Calculated properties

fcc Rh Σ5 (210)[001] symmetric tilt grain boundary with Ag segregant, solute coverage of 1.24 nm⁻² | DFT (r2SCAN) (remark: this method missed its lab check) | lowest segregation energy E_seg,min with respect to the most stable solute site in bulk Rh (negative if bound) -0.81 eV